Simulation summary

PBEsol run on Mo (Im-3m), randomly placed W atoms on Mo sites, 6.0 per 100 lattice sites finished: smallest nearest-neighbour separation between tungsten atoms = 2.70 Å, d_min(W–Mo) = 2.70 Å, smallest nearest-neighbour separation between molybdenum atoms = 2.70 Å
DD-PBE0 on HSE06 geometries run on HfZrO4 (Pc), W on Hf's site next to interstitial H, polar orthorhombic phase, Hf and Zr in alternate (001) planes, charge -1, spin 1, about C1 symmetry, nucleus: W with 1 H at 1.70 Å and 6 O at 2.05 to 2.20 Å, part of the defect and with the most spin (remark: transition-metal guests' couplings missed their lab check; much of the isotropic part may be the PAW potential's error; the PAW potential made test molecules' isotropic parts too large; the orbital term is left out, and may be large; the isotropic part lacks core polarization) finished: ¹⁸³W Fermi contact coupling a_iso = -171 MHz
BEEF-vdW on rescaled rev-vdW-DF2 geometries run on inward diffusion of F at the Ru(0001) surface, the most weakly bound atom of an adsorbed layer of 5.2 F atoms/nm² (3 per cell), with the others left on the surface, from its most stable site on the surface to that 2.15 to 4.3 Å deep (remark: not checked against measurements; the saddle leads to a state with a displaced host atom; the saddle leads to a state with another adatom moved) finished: zero-point-exclusive overall barrier height = 7.52 eV
HSE06-D3(BJ)//r2SCAN+rVV10 with a ωB97M-V cluster correction run on hydroxylated α-cristobalite SiO2(101) (single silanols, 4.9 OH/nm²), reaction Zn-O-H* + LaCp3 → Zn-O-La(C5H5)2* + CpH (next cycle's ligand exchange; following O-H* + ZnMe2 → O-ZnMe* + CH4 and then O-ZnMe* + H2O → O-Zn(OH)* + CH4; the grafted Zn is bonded to one O and one OH of the surface), slab area 1.63 nm² per cell (remark: r2SCAN+rVV10 missed its lab check on barriers; other bonds change too) finished: ΔE‡ relative to the adsorbed reactants = 0.56 eV, transition state energy ETS referenced to the non-interacting reactants = -1.14 eV, reverse barrier from the adsorbed products = 0.80 eV, overall ΔE‡ including the desorption step (greatest rise from any state to any that follows it) = 0.76 eV